Calculated properties

## Au1 Ca2 Ga3 (Pmm2)
r²SCAN results
elastic stiffness constant C11: 49.2 GPa
elastic stiffness constant C12: 40.9 GPa
elastic stiffness constant C13: 34.1 GPa
elastic stiffness constant C22: 131 GPa
elastic stiffness constant C23: 42.7 GPa
elastic stiffness constant C33: 147 GPa

## DyCuAl (P-62m)
r²SCAN results
elastic stiffness constant C11: 138 GPa
elastic stiffness constant C12: 54.6 GPa
elastic stiffness constant C13: 75.5 GPa
elastic stiffness constant C33: 121 GPa
elastic stiffness constant C44: 66.5 GPa